Compound, Symmetry, System, Method, Result
TiWO5, No. 31, +2% uniaxial deformation along [010], PBE, atomic volume 13.7 Å³ per atom
Ti2P2As3Br3, No. 8, -, LDA, atomic volume 21.2 Å³ per atom
HfGeSi2O8, No. 71, -, MACE-MPA-0 (machine-learned potential), lowest optical phonon frequency at Γ (imaginary shown as negative) 88.63 cm^-1
MoVS2Se2, P3m1, +3% biaxial strain in the (0001) plane, PBE+D3(BJ), net magnetic moment μ 0.13 Bohr magnetons per atom